Calculated properties

Zr2TiNi4Sb4 [I-42m, tetragonal]
functional: r2SCAN meta-GGA
electron effective mass mn* (density of states): 2.2 m₀
Nc at 300 K: 8.3e+19 cm⁻³
ΔE to next CB: 0.00 eV
hole effective mass: 0.71 m₀
hole DOS mass mdh: 2.1 m₀
effective valence band density of states (300 K): 7.7e+19 cm⁻³

Bi2PaMoO8 [Cmmm, orthorhombic]
functional: r2SCAN meta-GGA
electron effective mass mn* (density of states): 0.77 m₀
Nc at 300 K: 1.7e+19 cm⁻³
energy difference from the first conduction band to the next with the same spin: 0.28 eV
hole effective mass: 1.7 m₀
hole DOS mass mdh: 3.8 m₀
effective valence band density of states (300 K): 1.8e+20 cm⁻³